Task: estimate the PBEsol result for an O_{C}-v_{C} pair in 4H-carborundum (lowest-energy state along the hop path) (remark: a rival form or path lies close; not checked against measurements).
Answer: relaxation volume ΔV_rel of the +2 charge state, Fermi energy at the valence band edge -1.8 Å^3 and ΔV_rel (q = +2, EF = EC) -1.5 Å^3

Q: What does r²SCAN give for a Sn_{Si} center in orthorhombic titanium disilicide [Fddd, no. 70] (a < b < c)?
A: The point-defect relaxation volume from a 192-site supercell calculation is 10.8 Å^3, the distance from the point-defect atom to the closest titanium atom is 2.64 angstrom and the Bader net charge of the tin atom forming the defect is -0.29 e.

Q: What does DD-r2SCAN give for a vacancy of N in wurtzite GaN [P63mc] (in its lowest form at each charge) (remark: not checked against measurements)?
A: The defect relaxation volume for q = 0 is -1.7 Å^3, the slope of the defect formation energy versus biaxial strain in the (001) plane (tensile positive) for charge state 0 is 56 meV/%, the strain derivative of the defect formation energy for uniaxial stress along [100] (tensile strain positive), charge state 0, minimum over defect orientations is -5 meV/% and the strain derivative of the defect formation energy for uniaxial stress along [100] (tensile strain positive), charge state 0, maximum over defect orientations is 68 meV/%.

Task: estimate the r²SCAN result for a N_{O} center in monoclinic indium gallium zinc oxide [P2/m, no. 10] (cation-ordered cell, minimum-energy defect configuration for every charge state) (remark: not checked against measurements).
Answer: relaxation volume ΔV_rel of the -1 charge state, Fermi energy at the valence band edge 0.7 Å^3, ΔV_rel (q = -1, EF = EC) -2.4 Å^3, ∂E^f/∂ε_biax, (001) plane, tensile ε > 0, q = -1, EF = VBM -63 meV/% and formation energy change per unit tensile strain under [100] uniaxial stress, q = -1, EF at the valence band maximum -16 meV/%